1. TiN(001)/m-HfO<sub>2</sub>(010)/TiN(001) stack, Ti on Hf's site (3.3 Å into the monoclinic HfO2(010) from the electrode's outer plane; nearest its centre are Ti at 0.0 Å, O at 1.8 Å and O at 1.8 Å) in a stack: PBEsol on r2SCAN geometries (remark: atoms' shifts narrowly missed their lab check; one small model of the interface; the stack has a lower, rebuilt form; includes a wider rearrangement of the stack) defect-induced Hf 4f XPS binding energy shift in the initial-state approximation for the one atom of the higher-valued of 2 types located 3.6 Å from the center of the defect 0.17 eV, defect-induced initial-state ΔE<sub>B</sub>(Hf 4f) for one atom at a distance of 3.7 Å from the defect center 0.43 eV, defect-induced ΔE<sub>B</sub>(O 1s) (initial state, one atom 3.7 Å from the defect center, lower of 2 distinct values there) -0.09 eV, defect-induced O 1s XPS binding energy shift in the initial-state approximation for the one atom of the higher-valued of 2 types located 3.7 Å from the center of the defect -0.03 eV
2. amorphous SiO<sub>2</sub> with a monoclinic HfO<sub>2</sub>(001) overlayer, O vacancy with added 2 H (charge -2; 1.2 Å into the monoclinic HfO2 from the interface; nearest its centre are H at 0.9 Å, H at 1.2 Å and Hf at 1.7 Å) in a stack: PBEsol on HSE06 geometries (remark: atoms' shifts narrowly missed their lab check; one small model of the interface) defect-induced ΔE<sub>B</sub>(Hf 4f) (initial state, one atom 1.7 Å from the defect center, lower of 2 distinct values there) -1.38 eV, defect-induced Hf 4f XPS binding energy shift in the initial-state approximation for the one atom of the higher-valued of 2 types located 1.7 Å from the center of the defect -0.81 eV, defect-induced initial-state ΔE<sub>B</sub>(O 1s) for one atom at a distance of 2.6 Å from the defect center -0.67 eV, defect-induced initial-state ΔE<sub>B</sub>(Hf 4f) for one atom at a distance of 2.7 Å from the defect center -0.90 eV, defect-induced initial-state ΔE<sub>B</sub>(O 1s) for one atom at a distance of 2.9 Å from the defect center -0.40 eV, defect-induced ΔE<sub>B</sub>(O 1s) (initial state, one atom 3.0 Å from the defect center, lower of 2 distinct values there) -0.62 eV